Simulation summary

AgIn3 (P-6m2), (11-20) surface, 9.7 Å film | DFT (r2SCAN) (remark: doubtful: the cells may differ in a second way, such as a distortion that only some of them made, so their differences needn't come from the stated change) | surface energy 0.30 J/m²
CdZn2Te3 (Imm2), (010) surface, 19.7 Å film | hybrid DFT (HSE06) | electron affinity 3.60 eV
Cu1 Ga1 Mn1 (P$\bar{6}$m2, No. 187), (11$\bar{2}$0)-oriented surface, film 8.1 angstroms in thickness | DFT (PBEsol) | mean distance to the nearest neighbour 2.460 Å | distance between the film's outermost nuclei 6.440 Å | shortest distance between two atoms 2.328 Å
ordered Ge$_{0.5}$Si$_{3.5}$C (P1, No. 1) | DFT (r2SCAN) | lattice constant a 3.559 Å | lattice constant b 6.133 Å | lattice constant c 8.068 Å | density 3.028 g/cm³ | mean distance to the nearest neighbour 2.098 Å | mean distance from Ge to its 4 nearest neighbours 2.170 Å